## Sr6AlGaO2 in I4/mmm
LDA results
near-Fermi-level density of states (DOS, window half-width ≈ 0.4 eV): 0.712 states/eV per atom

## chalcopyrite CuGaS2, -3% [110] uniaxial strain, lateral dimensions fixed
PBEsol results
remark: doubtful: two programs disagree under PBEsol
strain energy E_s: 8.202 meV/atom